Computed values

Task: estimate the transition-state theory on r2SCAN+rVV10 result for the reaction MoO2Cl* → MoO2* + Cl* (further dissociation; following MoO2Cl2 → MoO2Cl* + Cl*; the grafted Mo is bonded to two O of the surface) on bare wurtzite ZnO(10-10) (1.34 nm² cell) (remark: not checked against measurements).
Answer: base-10 logarithm of the barrier-crossing rate constant in s⁻¹ at 100 °C 6.8, base-10 logarithm of the barrier-crossing rate constant in s⁻¹ at 200 °C 8.2, base-10 logarithm of the barrier-crossing rate constant in s⁻¹ at 300 °C 9.1 and base-10 logarithm of the barrier-crossing rate constant in s⁻¹ at 400 °C 9.7

Task: estimate the transition-state theory on RPBE//r2SCAN+rVV10 result for the reaction H2O(g) → OH* + H* (dissociative adsorption) at neighbouring atoms of two dimers in one row (bare Si and bare Si) on bare Si(001)-2×1 surface (2.36 nm² supercell) (remark: r2SCAN+rVV10 missed its lab check on barriers; the path was followed in a higher electronic state).
Answer: lg(k/s⁻¹), adsorbed state → TS, at 1000 °C 11.6

Q: What does transition-state theory on HSE06-D3(BJ)//r2SCAN+rVV10 give for the reaction Ge (second layer) + Si (top layer) → Ge (top layer) + Si (second layer) (direct exchange between the top two layers; the two bonded atoms swap places directly, with no adatom or vacancy to help) on clean Si(001)-(2×1) under +3.0% biaxial strain (2.51 nm² supercell) (remark: not checked against measurements; a bare dimer is flat rather than buckled in some state; a higher saddle may lie on the way; a structure isn't fully relaxed; its electronic state is in doubt; on this stretched face a flat dimer may be lower; other bonds change too)?
A: The base-10 logarithm of the barrier-crossing rate constant in s⁻¹ at 400 °C is -0.2, the base-10 logarithm of the barrier-crossing rate constant in s⁻¹ at 600 °C is 2.9, the base-10 logarithm of the barrier-crossing rate constant in s⁻¹ at 800 °C is 4.9 and the base-10 logarithm of the barrier-crossing rate constant in s⁻¹ at 1000 °C is 6.2.

Task: estimate the transition-state theory on RPBE//r2SCAN+rVV10 result for the etch step *Ti + *OH + HF(g) + HF(g) → *Ti-F + HF(g) + H2O(g) (HF turning OH into H2O, with a second HF as the proton's relay) on anatase TiO2(001) hydroxylated to 4.7 terminal OH per nm² (1.28 nm² supercell) (remark: not checked against measurements; the products lie above the transition state).
Answer: log10 of the rate coefficient in s⁻¹ for crossing the activation barrier from the adsorbed state, 25 °C -0.9, log10 of the rate coefficient in s⁻¹ for crossing the activation barrier from the adsorbed state, 250 °C 4.4 and log10 of the rate coefficient in s⁻¹ for crossing the activation barrier from the adsorbed state, 600 °C 7.3